We ran DFT-r2SCAN on copper zinc silicon sulfide (Pc) (under biaxial strain of +1.5% in the (001) plane, other dimensions fixed) and found that its softest optical mode frequency at q = 0 (negative if unstable) is 70.97 cm⁻¹, its ⟨ε∞⟩ is 6.711 and its polarization-averaged long-wavelength refractive index is 2.591. When Nb5Ta2 (R-3m) is calculated with PET-OMAD-S (machine-learned potential), the softest optical mode frequency at q = 0 (negative if unstable) is 75.44 cm⁻¹. When Cd2Hg2ZnSe5 (R3m) ((10-10) in-plane biaxial strain of -1.2%) is calculated with DFT-PBEsol, the softest optical mode frequency at q = 0 (negative if unstable) is 17.94 cm⁻¹. We ran DFT-r2SCAN on BaPtZn (P63/mmc) ([11-20] axis strained uniaxially by +1%) and found that its softest optical mode frequency at q = 0 (negative if unstable) is 47.52 cm⁻¹. When MgPd5 (Cmmm) (at p = 3 GPa) is calculated with DFT-HSE06, the softest optical mode frequency at q = 0 (negative if unstable) is 116.8 cm⁻¹. We ran DFT-r2SCAN on VRhSb (F-43m) (at p = 2.5 GPa) and found that its softest optical mode frequency at q = 0 (negative if unstable) is 206.4 cm⁻¹. We ran DFT-r2SCAN on GaSbSSe3 (P1) and found that its softest optical mode frequency at q = 0 (negative if unstable) is 46.71 cm⁻¹. When MgHfF6 (R-3) is calculated with DFT-HSE06, the softest optical mode frequency at q = 0 (negative if unstable) is 31.10 cm⁻¹. We ran DFT (LDA) on barium disilicide (P6/mmm) ([11-20] axis strained uniaxially by -0.5%) and found that its softest optical mode frequency at q = 0 (negative if unstable) is -83.17 cm⁻¹. We ran DFT-HSE06 on La2AsTe (R-3m) ((11-20) in-plane biaxial strain of -0.5%) and found that its softest optical mode frequency at q = 0 (negative if unstable) is 99.49 cm⁻¹. We ran DFT-r2SCAN on CaAg (Cmcm) and found that its softest optical mode frequency at q = 0 (negative if unstable) is 75.93 cm⁻¹, its λe-ph is 0.274 and its electron MFP at room temperature is 14.03 nm. We ran DFT-r2SCAN on Na2LuScSeS3 (Pm) and found that its softest optical mode frequency at q = 0 (negative if unstable) is 86.12 cm⁻¹, its ⟨ε∞⟩ is 5.354 and its polarization-averaged long-wavelength refractive index is 2.314. When beta-HgS (F-43m) (-1% uniaxial strain along [001]) is calculated with DFT-PBEsol, the softest optical mode frequency at q = 0 (negative if unstable) is 173.3 cm⁻¹. We ran DFT-PBEsol on BaZrN2 (P4/nmm) and found that its softest optical mode frequency at q = 0 (negative if unstable) is 72.24 cm⁻¹, its mean phonon thermal conductivity κph at a temperature of 300 K is 4.543 W/m·K, its lattice contribution to the thermal conductivity normal to the c axis at room temperature is 5.176 W/m·K and its average κL at room temperature (isotopically pure) is 4.566 W/m·K. We ran DFT-r2SCAN on MnIr2 (Cmmm) ([010] axis strained uniaxially by +1.2%) and found that its softest optical mode frequency at q = 0 (negative if unstable) is 97.74 cm⁻¹. We ran DFT-r2SCAN on Rh4Pt (I4/m) and found that its softest optical mode frequency at q = 0 (negative if unstable) is 151.5 cm⁻¹.